First-principles data

Q: What does PBEsol give for Mg3AsClI2 (space group Pm, #6)?
A: The bulk modulus is 21 GPa.

Task: estimate the SevenNet-l3i5 (machine-learned potential) result for Sc3Ni2Cd (space group P4/mmm, #123).
Answer: C44 26.89 GPa, Poisson's ratio (Hill) 0.367, aggregate compressional wave velocity V_P 4.627 km/s, transverse acoustic velocity v_T in polycrystalline form 2.121 km/s and Debye temperature from elastic constants 270.1 K

Q: What does PBEsol give for HfTiAu2 (space group P4mm, #99) (-2.25% biaxial strain in the (001) plane)?
A: The mean atomic volume is 17.3 Å^3/atom.

Q: What does TASK give for In6P4SbAs (space group Cm, #8)?
A: The electron effective mass m* is 0.08 mₑ.